Computed values

The nearest metal to an H on metal at an O vacancy holding two H (charge 0) in In-Ga-Zn oxide (amorphous, 1:3:2 metal atomic ratio) was studied in LAK on r2SCAN geometries (remark: such values missed their lab check; a learned potential made the glass; some sites aren't minima in HSE06; some sites include a lasting rearrangement of the glass), where its mean absolute ⁷¹Ga quadrupolar coupling constant C_Q over 10 sites where that atom is Ga equals 18.6 MHz, its ⁷¹Ga QCC magnitude (C_Q), min. of 10 sites where the metal is Ga equals 8.1 MHz, its absolute ⁷¹Ga C_Q (highest of 10 sites where that metal is Ga) equals 28.3 MHz and its 1σ scatter in the magnitude of C_Q(⁷¹Ga) over 10 sites occupied by Ga equals 7.2 MHz.

Within r2SCAN, a metal with a share of the trapped electrons at interstitial H (charge -1; with two electrons trapped on metals) in In-Ga-Zn oxide (amorphous, 1:2:1 metal atomic ratio) (remark: such values missed their lab check; a learned potential made the glass; some sites may ionize in a larger cell; most sites include a lasting rearrangement of the glass; most sites are probably less stable than at charge +1) is found to have a mean absolute ⁷¹Ga quadrupolar coupling constant C_Q over 17 sites where that atom is Ga of 20.6 MHz, a ⁷¹Ga QCC magnitude (C_Q), min. of 17 sites where the metal is Ga of 8.0 MHz, an absolute ⁷¹Ga C_Q (highest of 17 sites where that metal is Ga) of 27.4 MHz and a 1σ scatter in the magnitude of C_Q(⁷¹Ga) over 17 sites occupied by Ga of 6.3 MHz.

Within HSE06 on r2SCAN geometries, a metal with a share of the trapped electrons at an O vacancy holding one H (charge -1; with two electrons trapped on metals) in a-InGaZnO$_{4}$ cooled at a rate of 3 × 10¹² K/s (remark: such values missed their lab check; a learned potential made the glass; some sites may ionize in a larger cell; some sites include a lasting rearrangement of the glass; most sites are probably less stable than at charge +1) is found to have a mean absolute ⁷¹Ga quadrupolar coupling constant C_Q over 24 sites where that atom is Ga of 24.2 MHz, a ⁷¹Ga QCC magnitude (C_Q), min. of 24 sites where the metal is Ga of 8.9 MHz, an absolute ⁷¹Ga C_Q (highest of 24 sites where that metal is Ga) of 53.0 MHz and a 1σ scatter in the magnitude of C_Q(⁷¹Ga) over 24 sites occupied by Ga of 10.1 MHz.

The nearest metal to an H on metal at interstitial H (charge -1) in a-In-Ga-O (cation ratio In:Ga = 1:1) was studied in HSE06 on r2SCAN geometries (remark: such values missed their lab check; a learned potential made the glass; some sites include a lasting rearrangement of the glass; most sites probably have a lower form), where its mean absolute ⁷¹Ga quadrupolar coupling constant C_Q over 20 sites where that atom is Ga equals 19.7 MHz, its ⁷¹Ga QCC magnitude (C_Q), min. of 20 sites where the metal is Ga equals 9.9 MHz, its absolute ⁷¹Ga C_Q (highest of 20 sites where that metal is Ga) equals 30.9 MHz, its 1σ scatter in the magnitude of C_Q(⁷¹Ga) over 20 sites occupied by Ga equals 6.8 MHz, its mean absolute value of the quadrupole coupling C_Q of ⁷¹Ga at the 7 sites bonded to 3 O atoms and 1 H atoms equals 23.1 MHz and its mean absolute value of the quadrupole coupling C_Q of ⁷¹Ga at the 12 sites bonded to 4 O atoms and 1 H atoms equals 17.9 MHz.

The nearest metal to an H on metal at an O vacancy holding two H (charge 0) in a-Ga-Zn-O (cation ratio Ga:Zn = 1:1) was studied in r2SCAN (remark: such values missed their lab check; a learned potential made the glass; some sites include a lasting rearrangement of the glass), where its absolute ⁷¹Ga C_Q (highest of 9 sites where that metal is Ga) equals 32.4 MHz, its 1σ scatter in the magnitude of C_Q(⁷¹Ga) over 9 sites occupied by Ga equals 7.3 MHz, its mean absolute value of the quadrupole coupling C_Q of ⁷¹Ga at the 6 sites bonded to 3 O atoms and 1 H atoms equals 20.4 MHz and its mean absolute value of the quadrupole coupling C_Q of ⁷¹Ga at the 3 sites bonded to 4 O atoms and 1 H atoms equals 19.2 MHz.